DFT results

hexagonal La2Os2I [P-6m2], face: (0 0 1)
functional: a learned potential, on slabs that it relaxed and DFT didn't
mean surface energy of the equilibrium shape, from slabs that a learned potential relaxed and DFT didn't: 0.90 J/m²
share of the equilibrium shape on its main form of face, from slabs that a learned potential relaxed and DFT didn't: 42 %
flatness of the equilibrium shape, from slabs that a learned potential relaxed and DFT didn't: 2.31
elongation of the equilibrium shape, from slabs that a learned potential relaxed and DFT didn't: 1
sphericity of the equilibrium shape, from slabs that a learned potential relaxed and DFT didn't: 0.85
share of the equilibrium shape on {001}, from slabs that a learned potential relaxed and DFT didn't: 42 %